Computed values

[HISS + transition-state theory with a kT/h prefactor] O vacancy near the amorphous SiO2/amorphous InGaZnO4 interface (model 2), 1.2 Å into the amorphous InGaZnO4 from interface 1, total charge 0, reaction: the O vacancy + H2 → 2 H on its cations (remark: one path at one site in one model; an end point may not be fully relaxed; the products have a lower arrangement; not checked against measurements): log10 of the zero-point-corrected reverse rate per second (at 125 °C) = -1.7, log10 of the zero-point-corrected reverse rate per second (at 400 °C) = 4.5
[HISS + transition-state theory with a kT/h prefactor] O vacancy near the interface between amorphous Al2O3 and bixbyite In2O3(001), Al2O3 on top, 2.5 Å into the bixbyite In2O3 from interface 2, total charge +1, reaction: H in the O vacancy → the vacancy + H on a nearby anion (remark: one path at one site in one model; the products have a lower arrangement; not checked against measurements): log10 of the zero-point-corrected reverse rate per second (at 125 °C) = 5.1, log10 of the zero-point-corrected reverse rate per second (at 400 °C) = 8.5
[r²SCAN+rVV10 + transition-state theory with a kT/h prefactor] Si DB with Si_2O backbonding near the HfSiO4/Si(001) interface, 0.6 Å into the Si from interface 2, the lower (001) face of Si against HfSiO4, total charge 0, reaction: Si• + H2O → Si-OH + H (remark: one path at one site in one model; the bonds that change differ from those named; the released atom ends up bonded, not free; the products have a lower arrangement; not checked against measurements): log10 of the zero-point-corrected reverse rate per second (at 125 °C) = 5.0, log10 of the zero-point-corrected reverse rate per second (at 400 °C) = 8.5
[r²SCAN + transition-state theory with a kT/h prefactor] V_O defect in the interface region of a-HfO2 on a-In3GaZn2O8, 0.5 Å into the amorphous In3GaZn2O8 from interface 2, total charge +1, reaction: H in the O vacancy → the vacancy + H on a nearby anion (remark: one path at one site in one model; may include a change elsewhere in the stack; the products have a lower arrangement; not checked against measurements): log10 of the zero-point-corrected reverse rate per second (at 125 °C) = 10.7, log10 of the zero-point-corrected reverse rate per second (at 400 °C) = 11.8
[r²SCAN+rVV10 + transition-state theory with a kT/h prefactor] O_3≡Si• defect near the interface of SiO2 on the polar faces of 4H-SiC, 4.6 Å into the amorphous SiO2 from interface 1, the Si face, (0001), of 4H-SiC against SiO2, total charge 0, reaction: Si-Cl + H2O → Si-OH + HCl (remark: one path at one site in one model; an end point may not be fully relaxed; a higher saddle may be missing; the path dips below its end; the products have a lower arrangement; not checked against measurements): log10 of the zero-point-corrected reverse rate per second (at 125 °C) = -4.5, log10 of the zero-point-corrected reverse rate per second (at 400 °C) = 2.8
[HISS + transition-state theory with a kT/h prefactor] regular network Ga-O bond near the interface of a-InGa3Zn2O8 with an a-Al2O3 overlayer, 0.9 Å into the amorphous InGa3Zn2O8 from interface 2, total charge 0, reaction: Ga-O + H2O → Ga-OH + H-O (remark: one path at one site in one model; not checked against measurements): log10 of the zero-point-corrected reverse rate per second (at 125 °C) = 2.3, log10 of the zero-point-corrected reverse rate per second (at 400 °C) = 6.9
[HISS + transition-state theory with a kT/h prefactor] SiO2 on biaxially strained Si0.5Ge0.5(001) (in-plane lattice constant of Si), Si dangling bond (backed by two Si and one Ge, a model of the Pb1 centre) near the interface, 1.0 Å into the Si0.5Ge0.5 from interface 1, total charge +1, reaction: Si-H + H in a bond of the channel → bare Si + H2 (remark: one path at one site in one model; the same calculation in HSE06 missed its lab check): log10 of the zero-point-corrected reverse rate per second (at 125 °C) = 3.9, log10 of the zero-point-corrected reverse rate per second (at 400 °C) = 7.8
[HISS + transition-state theory with a kT/h prefactor] near-interface O vacancy in Si4O5N2/Si(001), 0.3 Å into the amorphous Si4O5N2 from interface 1, total charge 0, reaction: Si-Si + HF → Si-F + H-Si (remark: one path at one site in one model; not checked against measurements): log10 of the zero-point-corrected reverse rate per second (at 125 °C) = -25.0, log10 of the zero-point-corrected reverse rate per second (at 400 °C) = -9.3
[HSE06 + transition-state theory with a kT/h prefactor] model 2 of the SiO2/Si(001) interface, Si dangling bond (backed by three Si, a centre of the Pb family) near the interface, 1.2 Å into the Si from interface 2, total charge 0, reaction: Si-H + HF → Si-F + H2 (remark: one path at one site in one model; more than one step, with one saddle converged; the products have a lower arrangement; not checked against measurements): log10 of the zero-point-corrected reverse rate per second (at 125 °C) = -10.9, log10 of the zero-point-corrected reverse rate per second (at 400 °C) = -1.0
[r²SCAN + transition-state theory with a kT/h prefactor] V_O defect in the interface region of a-HfO2 on a-In2O3, 6.5 Å into the amorphous In2O3 from interface 1, total charge 0, reaction: the O vacancy + H2 → 2 H on its cations (remark: one path at one site in one model; more than one step, with one saddle converged; not checked against measurements): log10 of the zero-point-corrected reverse rate per second (at 125 °C) = 5.1, log10 of the zero-point-corrected reverse rate per second (at 400 °C) = 8.6
[HSE06 + transition-state theory with a kT/h prefactor] near-interface N dangling bond back-bonded to two Si for Si3N4 on Si(001), 3.1 Å into the amorphous Si3N4 from interface 1, total charge 0, reaction: N• + H2 → N-H + H (remark: one path at one site in one model; the products have a lower arrangement; not checked against measurements): log10 of the zero-point-corrected reverse rate per second (at 125 °C) = 6.1, log10 of the zero-point-corrected reverse rate per second (at 400 °C) = 9.1
[HSE06 + transition-state theory with a kT/h prefactor] an O vacancy near the interface of amorphous Al2O3 on amorphous InGaZn4O7, 2.2 Å into the amorphous InGaZn4O7 from interface 1, total charge +2, reaction: H in the O vacancy + H on a nearby anion → the vacancy + H2 (remark: one path at one site in one model; not checked against measurements): log10 of the zero-point-corrected reverse rate per second (at 125 °C) = 9.0, log10 of the zero-point-corrected reverse rate per second (at 400 °C) = 10.8
[LC-ωPBE + transition-state theory with a kT/h prefactor] a Si dangling bond (backed by three Si) near the interface of SiO2 on Si0.75Ge0.25(001) strained to Si, 0.8 Å into the Si0.75Ge0.25 from interface 2, total charge 0, reaction: Si• + HF → Si-F + H (remark: one path at one site in one model; the released atom ends up bonded, not free; the products have a lower arrangement; not checked against measurements): log10 of the zero-point-corrected reverse rate per second (at 125 °C) = -6.0, log10 of the zero-point-corrected reverse rate per second (at 400 °C) = 2.0
[HISS + transition-state theory with a kT/h prefactor] Si2N2O on Si(001), Si dangling bond (backed by three Si, a centre of the Pb family) near the interface, 0.8 Å into the Si from interface 1, total charge 0, reaction: Si• + HF → Si-F + H (remark: one path at one site in one model; the released atom ends up bonded, not free; an end point may not be fully relaxed; not checked against measurements): log10 of the zero-point-corrected reverse rate per second (at 125 °C) = -12.7, log10 of the zero-point-corrected reverse rate per second (at 400 °C) = -2.0
[HISS + transition-state theory with a kT/h prefactor] a regular O atom near the interface of amorphous Al2O3 on amorphous InGaZnO4, 2.4 Å into the amorphous InGaZnO4 from interface 1, total charge +1, reaction: O-H → H on another O, sought towards the channel's middle (remark: one path at one site in one model; may include a change elsewhere in the stack; the products have a lower arrangement; not checked against measurements): log10 of the zero-point-corrected reverse rate per second (at 125 °C) = 9.1, log10 of the zero-point-corrected reverse rate per second (at 400 °C) = 10.9
[HSE06 + transition-state theory with a kT/h prefactor] an O vacancy near the interface of amorphous HfO2 on amorphous InGaZn4O7, 1.8 Å into the amorphous HfO2 from interface 1, total charge +2, reaction: H in the O vacancy + H on a nearby anion → the vacancy + H2 (remark: one path at one site in one model; may include a change elsewhere in the stack; not checked against measurements): log10 of the zero-point-corrected reverse rate per second (at 125 °C) = 2.4, log10 of the zero-point-corrected reverse rate per second (at 400 °C) = 6.9
[RPBE + transition-state theory with a kT/h prefactor] an O vacancy near the interface of amorphous HfO2 on amorphous SiO2, 2.7 Å into the amorphous HfO2 from interface 1, total charge 0, reaction: the O vacancy + H2 → 2 H on its cations (remark: one path at one site in one model; not checked against measurements): log10 of the zero-point-corrected reverse rate per second (at 125 °C) = -17.2, log10 of the zero-point-corrected reverse rate per second (at 400 °C) = -4.7
[RPBE + transition-state theory with a kT/h prefactor] Ge DB with Ge_2O backbonding near the GeO2/Ge(001) interface, 0.9 Å into the Ge from interface 1, total charge 0, reaction: Ge-H + H2O → Ge-OH + H2 (remark: one path at one site in one model; an end point may not be fully relaxed; more than one step, with one saddle converged; the products have a lower arrangement; not checked against measurements): log10 of the zero-point-corrected reverse rate per second (at 125 °C) = 8.2, log10 of the zero-point-corrected reverse rate per second (at 400 °C) = 10.4
[HISS + transition-state theory with a kT/h prefactor] an N vacancy near the interface of Si3N4 on the polar faces of Al0.25Ga0.75N, 1.2 Å into the amorphous Si3N4 from interface 1, the metal face, (0001), of Al0.25Ga0.75N against Si3N4, total charge +2, reaction: H in the N vacancy → the vacancy + H on a nearby anion (remark: one path at one site in one model; a higher saddle may be missing; more than one step, with one saddle converged; the products have a lower arrangement; not checked against measurements): log10 of the zero-point-corrected reverse rate per second (at 125 °C) = -17.4, log10 of the zero-point-corrected reverse rate per second (at 400 °C) = -4.8
[HSE06 + transition-state theory with a kT/h prefactor] Si DB (back bonds: 2 Ge, 1 O) near the HfO2/SiO2/Si0.75Ge0.25(001) interface (Si0.75Ge0.25 pseudomorphic to Si), 0.4 Å into the Si0.75Ge0.25 from interface 4, the lower (001) face of Si0.75Ge0.25 against SiO2, total charge 0, reaction: Si-H + HF → Si-F + H2 (remark: one path at one site in one model; an end point may not be fully relaxed; the products have a lower arrangement; not checked against measurements): log10 of the zero-point-corrected reverse rate per second (at 125 °C) = -20.0, log10 of the zero-point-corrected reverse rate per second (at 400 °C) = -6.3